Crystal  Theory  Remark  Cahill-Pohl minimum thermal conductivity at 300 K [W/(m K)]  Cahill-Pohl minimum thermal conductivity at high temperature [W/(m K)]  Longitudinal speed of sound [km/s]  Transverse speed of sound [km/s]
amorphous 74ZrO₂·26SiO₂  r²SCAN+rVV10  a learned potential made the glass  1.0  1.2  5.57  2.96
amorphous 35.6GeO₂·28.9SiO₂·24.4TiO₂·11.1Ta₂O₅  r²SCAN+rVV10  a learned potential made the glass  0.82  0.89  4.36  2.52
amorphous 59Ta₂O₅·22Y₂O₃·19Al₂O₃  r²SCAN+rVV10  a learned potential made the glass  0.85  0.93  4.52  2.42
amorphous 33.3Y₂O₃·66.7ZrO₂  r²SCAN+rVV10  a learned potential made the glass  1.0  1.2  5.89  3.02
amorphous 78.8SiO₂·18.2Na₂O·3B₂O₃  r²SCAN+rVV10  a learned potential made the glass  1.0  1.1  5.34  3.19
amorphous Ga23Se70Te7  r²SCAN+rVV10  a learned potential made the glass; its conductivities tend to be high  0.31  0.31  2.49  1.39
a-Ge₁₅Te₈₅  r²SCAN+rVV10  a learned potential made the glass; its conductivities tend to be high  0.23  0.23  2.14  1.16
a-Ge₆Te₄₅Se₄₉  r²SCAN+rVV10  a learned potential made the glass; its conductivities tend to be high  0.23  0.24  2.12  1.13
amorphous 90SiO₂·10CaO  r²SCAN+rVV10  a learned potential made the glass; the cells have voids  1.0  1.2  5.84  3.42
amorphous Zr35Al27Ti21Si17 oxide  r²SCAN+rVV10  a learned potential made the glass  1.1  1.4  6.11  3.39
amorphous SiTe  r²SCAN+rVV10  a learned potential made the glass; its conductivities tend to be high  0.34  0.35  2.94  1.65
amorphous 77Ta₂O₅·12La₂O₃·11Al₂O₃  r²SCAN+rVV10  a learned potential made the glass  0.76  0.81  4.04  2.20
amorphous 75.3SiO₂·12.4ZrO₂·9.3TiO₂·3.1B₂O₃  r²SCAN+rVV10  a learned potential made the glass  0.95  1.1  5.21  3.08
amorphous Sb28Se52Te20  r²SCAN+rVV10  a learned potential made the glass; its conductivities tend to be high  0.26  0.26  2.24  1.20
a-Ge₃₂Sb₃₂Se₃₆  r²SCAN+rVV10  a learned potential made the glass; its conductivities tend to be high  0.34  0.35  2.77  1.53
amorphous 40.9Ta₂O₅·54TiO₂·5.1Nb₂O₅  r²SCAN+rVV10  a learned potential made the glass  0.86  0.94  4.52  2.44